Computed values

α-cristobalite SiO2(101) with 4.9 single silanols per nm², C atom (in C8H8O2Ru; bonded to H, 2 C and Ru; one of 4 alike) of the adsorbed product of the step Ru(chd)(CO)3 → Ru(chd)(CO)2* + CO (chd = 1,3-cyclohexadiene), coverage 0.61 per nm² | PBEsol ΔSCF on r2SCAN+rVV10 geometries (remark: not checked against measurements; the product may have lower forms) | core-level C 1s binding-energy shift (relative to C bonded to H, 2 C and Ru in gaseous Ru(chd)(CO)3, C-C 1.43 to 1.51 Å, C-Ru 2.22 Å): -0.34 eV
hydroxylated m-HfO$_{2}$(001) slab with 7.6 bridge-bonded OH per nm² of surface, C atom (bonded to 3 H and O) of intact adsorbed MeOH, coverage 0.95 × 10¹⁴ cm⁻² | r2SCAN ΔSCF on r2SCAN+rVV10 geometries (remark: not checked against measurements) | C 1s CLS (reference: C bonded to 3 H and O in gas-phase MeOH): -0.35 eV | initial-state part of the C 1s shift (relative to C bonded to 3 H and O in gaseous MeOH): 1.01 eV | final-state (screening) part of the C 1s shift (relative to C bonded to 3 H and O in gaseous MeOH): -1.36 eV
bare β-Si$_{3}$N$_{4}$ (10$\bar{1}$0) surface, C atom (bonded to 3 H and C) of intact adsorbed acetic acid, coverage 0.76 × 10¹⁴ cm⁻² | PBEsol ΔSCF on r2SCAN+rVV10 geometries (remark: not checked against measurements; at best metastable, as a reacted form is lower; a bond of the surface opens) | C 1s binding energy shift relative to C bonded to 3 H and C in gas-phase AcOH: -1.61 eV
bare TiO$_{2}$ anatase (101) surface, C atom (bonded to H and 2 C; one of 5 alike) of intact adsorbed aniline, coverage 0.86 × 10¹⁴ cm⁻² | PBEsol ΔSCF on r2SCAN+rVV10 geometries (remark: not checked against measurements) | carbon 1s core-level binding-energy shift relative to C bonded to H and 2 C in gaseous aniline, a mean over 5 such atoms: 0.05 eV
clean amorphous Al$_{2}$O$_{3}$ surface, C atom (in C2H5; bonded to 2 H and C, and to Al of the surface) of reacted ZnEt2 (split into C2H5Zn (on O) and C2H5 (on Al)), coverage 0.90 × 10¹⁴ cm⁻² | r2SCAN ΔSCF on r2SCAN+rVV10 geometries (remark: not checked against measurements; one small patch, and a learned potential made the glass; other products may be lower) | C 1s XPS binding-energy shift relative to C bonded to 2 H, C and Zn in gas-phase DEZn: -0.51 eV | ΔE$_{IS}$(C 1s) relative to C bonded to 2 H, C and Zn in ZnEt2 gas: 0.16 eV | final-state (screening) part of the C 1s shift (relative to C bonded to 2 H, C and Zn in gaseous ZnEt2): -0.67 eV
hydroxylated m-ZrO$_{2}$($\bar{1}$11) slab with 4.5 bridge-bonded OH per nm² of surface, C atom (bonded to 3 H and N; one of 4 alike) of intact adsorbed Hf(NEtMe)4, coverage 0.75 × 10¹⁴ cm⁻² | HSE06 ΔSCF on r2SCAN+rVV10 geometries (remark: not checked against measurements; at best metastable, as a reacted form is lower; a bond of the surface opens) | core-level C 1s binding-energy shift relative to C bonded to 3 H and N in gaseous Hf(NEtMe)4, a mean over 4 such atoms: -1.21 eV